Crystal & Space group & Method & Remark & Net magnetic moment [μB/atom] \\
\hline
tenorite (copper(II) oxide) & - & AM05 & - & 0.0 \\
Cr3C2 & Pnma & MS2 & in its own antiferromagnetic order & 0.0 \\
Eu3S4 & I-43d & AM05 & - & 2.7 \\
MgNi$_{3}$C & Pm$\bar{3}$m & vdW-DF2 & - & 0.0 \\